[HSE06] La3GaTe2 in C2/m, monoclinic, elements: Ga and Te: lowest E_f(Ga_Te + Te_Ga) = 0.21 eV